Computed values

formula	system	method	Bader charge of Cs [e]	Hirshfeld moment of Cs [μB]	net spin moment [μB]	shortest Cs-N distance [Å]
one cesium atom on free-standing graphene with a six-atom hole (one ring) whose 6 rim atoms are replaced by nitrogen	adatom at its binding site	r2SCAN+rVV10	0.88	0.00	0	3.08